First-principles data

Compound & Symmetry & System & Functional & Result & experimental value \\
\hline
orthorhombic Cu1 Zn1 & Pnma & - & PBEsol, Reuss's bound at 300 K & PBEsol-calculated K_Reuss at 300 K 125 GPa & Cu1 Zn1 (phase not stated): bulk modulus 116.2 GPa (293 K, cubic, from single-crystal elastic constants) \\
monoclinic Au1 Cl1 O1 & P2₁/c & - & hybrid DFT (HSE06) & calculated smallest direct gap 1.67 eV & - \\
cubic Ge1 La2 Mg1 O6 & Fm3̄m & - & DFT (r2SCAN) & formation energy from the elements -3.1 eV/atom & - \\
orthorhombic Bi1 I4 K1 O12 & P2₁2₁2 & - & r2SCAN+rVV10 & formation energy from the elements -0.7 eV/atom & - \\
LiCdPS4 & I-4 & - & DFT (r2SCAN) & formation energy from the elements -0.8 eV/atom & - \\
orthorhombic Cu1 Ni1 Zn1 & Imm2 & - & DFT (PBEsol) & 300 K nanowire resistivity for a square cross section 8 nm on a side 9.9 micro-ohm cm & - \\
LiZnIn & Pmma & - & DFT (r2SCAN) & photon-energy span of the hyperbolic band 0.00 eV; C* 3; CIELAB lightness 87; red–green coordinate a* -1; color coordinate b* -3; lowest principal plasma energy 4.68 eV & - \\
AgAuF4 & I4/mcm & - & DFT (r2SCAN) & high-frequency dielectric constant ε∞ (r2SCAN) 4.35 & - \\
orthorhombic Au1 K1 Se1 & Pmma & - & DFT (r2SCAN) & density 5.86 g/cm³; cohesive energy (E_coh) 3.10 eV/atom & - \\
triclinic I5 K1 O13 & P1 & - & r2SCAN+rVV10 & volume per atom 16 Å³ per atom & - \\
monoclinic Hf2 N4 Ta1 & C2/m & - & DFT (r2SCAN) & solar-weighted absorptance of a planar surface 66 %; plasmonic FOM (−Re ε/Im ε) at 633 nm 0.00; reflectance (633 nm) 28 %; visible light transmittance of a film 10 nm thick 54 % & - \\
monoclinic Ba8 O18 Sr1 Te3 & P2₁/c & - & DFT (r2SCAN) & total magnetic moment per atom 0.0 Bohr magnetons per atom & - \\
monoclinic ordered W₀.₅Mo₀.₅O₃ & Pc & - & r2SCAN+rVV10 & calculated energy band gap 2.3 eV & - \\
hexagonal B2 La1 N3 & P6₃/mcm & - & DFT (r2SCAN) & total magnetic moment per atom 0.0 Bohr magnetons per atom & - \\
LaCuZnAs2 & P3m1 & - & DD-r2SCANH with spin-orbit coupling & calculated energy band gap 0.4 eV & - \\
orthorhombic H2 Li1 P1 & Imm2 & - & G0W0 with spin-orbit coupling & calculated energy band gap 4.6 eV & - \\
tetragonal Cl1 Pm1 Te1 & P4/nmm & - & PBEsol, harmonic & tellurium mean force constant ⟨F⟩ calculated with PBEsol 83 N/m & - \\
CsBr3F & P4/mmm & - & r2SCAN, from the optical spectrum & Drude plasma frequency 3.42 eV & - \\
orthorhombic B2 K1 P2 & Pmc2₁ & - & DFT (r2SCAN) & spectral width of the transparent region above the lowest plasmon frequency 0.67 eV; photon-energy span of the hyperbolic band 1.59 eV; C* 55; CIELAB lightness 54; red–green coordinate a* 45; color coordinate b* 30 & - \\
HB4O5F3 & P21 & - & the Bethe-Salpeter equation (on r2SCAN's bands, from G0W0's gap) & calculated first bright exciton energy (based on the G0W0 gap) 10.61 eV & - \\
orthorhombic C4 Lu4 N1 Ni2 & Pmm2 & - & r2SCAN+rVV10, from the optical spectrum & Drude plasma frequency 3.12 eV & - \\
monoclinic Hf2 K1 La1 O6 & Cm & - & hybrid DFT (HSE06) & calculated smallest direct gap 5.72 eV & - \\
Li3Au2I5 & C2221 & gap: HSE06, wavelength: 589, thickness: 500 & r2SCAN+rVV10 with independent particles and HSE06's gap & spread in the absorption edge across light polarizations 0.24 eV; linear absorption coefficient at a wavelength of 589 nm 0.00 per μm; theoretical maximum solar cell efficiency for a film 500 nm thick 0.6 %; ε∞ (IPA) 4.20; constringence 17.9 & - \\
rhombohedral B2 O6 Pb1 Zn1 & R3̄ & - & a calculation of effective masses (r2SCAN on HSE06's structure, without spin-orbit coupling) & average hole effective mass 1.63 mₑ; m*_DOS,e 0.67 mₑ; lightest principal electron mass 0.49 mₑ; heaviest principal electron mass 1.38 mₑ; energy separation to the next conduction band at the CBM 4.90 eV; valence-band DOS effective mass 5.20 mₑ & - \\